Calculated properties

With r2SCAN ΔSCF on r2SCAN+rVV10 geometries, we obtain for an S atom (in Cl2S, which has no bond to the surface; bonded to 2 Cl) of reacted SOCl2 (split into Cl2S (with no bond to the surface) and O (on Si)) on chlorine-passivated Si(100)-2×1 surface with a single Cl on every dimer atom (coverage = 0.85/nm2) (remark: not checked against measurements; other products may be lower; less sure, as electrons probably drifted into a level that the hole pulls down) a S 2p3/2 CLS (ref. S bonded to O and 2 Cl in SOCl2 gas) of -4.14 eV and a sulfur 2p3/2 shift, final-state (screening) part, relative to S bonded to O and 2 Cl in gaseous SOCl2 of -1.50 eV.
With PBEsol ΔSCF on r2SCAN+rVV10 geometries, we obtain for an S atom (bonded to 3 Ru of the surface) of adsorbed atomic S on Ru(0001)-(2×2) with 0.25 ML of O in hcp sites (coverage = 0.99/nm2) (remark: not checked against measurements) a work-function-corrected S 2p3/2 binding energy shift vs. S with 2 bonded H neighbours in H2S vapour (Φ of the adsorbate-free surface added) of -3.25 eV.
With r2SCAN ΔSCF on r2SCAN+rVV10 geometries, we obtain for an S atom (bonded to 2 Si and Ti of the surface) of reacted SF4 (split into S (on Si and Ti), 3 × F (on Ti) and F (on Si and Ti)) on clean C54 TiSi2(001) surface (coverage = 0.64/nm2) (remark: not checked against measurements; the thin slab distorts; the surface is metastable, as it has a lower form; other products may be lower) a work-function-corrected S 2p3/2 binding energy shift vs. S with 4 bonded F neighbours in SF4 vapour (Φ of the adsorbate-free surface added) of -11.50 eV, an initial-state S 2p3/2 binding energy shift (vs. S bound to 4 F in gaseous SF4, work function of the adsorbate-free surface added) of -7.03 eV and a final-state (FS) term of the S 2p3/2 CLS (ref. S bound to 4 F in SF4 gas, adsorbate-free surface WF added) of -4.47 eV.